Sc3GaAlN5 in Imm2, (010) surface, 8.8 Å film by SCAN+rVV10 -> CBM depth below vacuum 2.99 eV